Calculations on Fe5Rh2Pt in I4/mmm with r²SCAN yield a principal component of the electric field gradient at the platinum site of 5.04 ×10²¹ V/m² and an EFG asymmetry parameter η at the Pt site of 0.00.